We ran PBE on BaSrZr2O6 [Pmma, No. 51] (periodic 2/2 multilayer) (remark: doubtful) and found that its hole eff. mass (directional harmonic avg.) is 1.302 m_0. When GaSc2N3 [P-3m1, No. 164] is calculated with PBE, the D_calc is 5.126 g cm⁻³, the nearest-neighbor distance averaged over all atoms is 2.206 angstrom, the unit-cell edge length a is 3.156 angstrom, the unit cell dimension c is 7.574 angstrom and the avg. distance from Ga to its 6 NNs is 2.180 angstrom. When a 2D sheet of GeSSe (2L, θ = 180°, S atop S) is calculated with PBE+D3(BJ), the binding energy per unit area between the two layers is 0.346 J m⁻². We ran PBE+D3(BJ) on a 2D sheet of InSbSeTe2 (2L, θ = 180°, Te atop In) (remark: doubtful) and found that its electron affinity χ is 5.2 eV.